{"compound": "Bi11Ni8Sc11", "space_group": "C2", "method": "r2SCAN+rVV10", "net spin moment [μB per atom]": 0.00}